Task: estimate the r2SCAN result for a (001)-oriented surface of orthorhombic iron monoboride (FeB) in Cmcm, orthorhombic (outermost layer FeB, subsurface FeB).
Answer: outer atoms move out from slab middle (Fe) -0.10 Å and outer atoms move out from slab middle (B) -0.02 Å

Task: estimate the r2SCAN result for the (010) orthorhombic La2 Mg1 Se5 Zn1 surface in Cmc2_1, orthorhombic (outermost layer Se, subsurface Se).
Answer: outer atoms move out from slab middle (Se) -0.08 Å

Task: estimate the r2SCAN result for the (01-18) surface of Pb2O3 in R-3 (ending in half a plane of O over Pb, half a plane of O and Pb).
Answer: outer atoms move out from slab middle (O) -0.45 Å

Task: estimate the r2SCAN+U result for the (001) perovskite SmTiO3 surface (outermost layer 2 O, subsurface O).
Answer: outer atoms move out from slab middle (O) -0.22 Å